{"formula": "Hf2TiSiC4", "sg": "P3m1, trigonal", "xc": "r2SCAN", "harmonic average of the effective mass of holes over crystal directions [m0]": 3.031}
{"formula": "CdZn3SeTe3", "sg": "Amm2", "case": "+0.5% biaxial strain in the (010) plane", "xc": "LDA", "mean atomic volume [Å3/atom]": 27.5}
{"formula": "Ni2AuZn", "sg": "Cmmm, orthorhombic", "xc": "PBEsol", "ΔE_f [eV atom⁻¹]": -0.09}
{"formula": "LiPbIrH6", "sg": "F-43m, cubic", "xc": "LDA", "m_e* [m0]": 0.44}
{"formula": "calcium orthogermanate (Ca2GeO4)", "sg": "Pbam, orthorhombic", "xc": "SevenNet-0 (machine-learned potential)", "softest optical mode frequency at q = 0 (negative if unstable) [cm^-1]": -44.53}
{"formula": "Fe8CoNi3", "sg": "C2/m, monoclinic", "xc": "PBEsol", "bulk elastic modulus [GPa]": 206}
{"formula": "MgSc2Ga", "sg": "Fm-3m, cubic", "xc": "SevenNet-l3i5 (machine-learned potential)", "mean atomic volume [Å3/atom]": 20.7}
{"formula": "MoSi2-type Ti2Zn", "xc": "r2SCAN", "mean atomic volume [Å3/atom]": 16.1}
{"formula": "GaAlBNAs2", "sg": "Cm", "xc": "WC", "mean atomic volume [Å3/atom]": 16.0}
{"formula": "NbMnRuIr", "sg": "F-43m", "case": "+1% biaxial strain in the (111) plane", "xc": "PBEsol", "remark": "without LO-TO splitting", "highest phonon wavenumber at q = 0 (without LO–TO splitting) [cm^-1]": 232}
{"formula": "BaSm2O3", "sg": "P-3m1, trigonal", "case": "on the lattice of BaLa2O3", "xc": "HSE06", "remark": "doubtful: the cell isn't fully relaxed", "magnetic moment [Bohr magnetons per atom]": 1.90}
{"formula": "CaBi2ZrO6", "sg": "R3", "case": "at 6 GPa", "xc": "PBEsol", "low-frequency dielectric constant": 32.6}
{"formula": "Na2CdGeSe4", "sg": "I-42m, tetragonal", "xc": "PBEsol", "softest optical mode frequency at q = 0 (negative if unstable) [cm^-1]": 52.03}
{"formula": "Cu2CdGeSeSTe2", "sg": "Cm, monoclinic", "xc": "MACE-MPA-0 (machine-learned potential)", "ΔE_f [eV atom⁻¹]": -0.28}
{"formula": "SnGe6C", "sg": "P3m1, trigonal", "case": "+2.25% uniaxial strain along [0001]", "xc": "PBEsol", "softest optical mode frequency at q = 0 (negative if unstable) [cm^-1]": 40.82}
{"formula": "WHfMoO6", "sg": "P312, trigonal", "xc": "PET-OMat-S (machine-learned potential)", "softest optical mode frequency at q = 0 (negative if unstable) [cm^-1]": 103.9}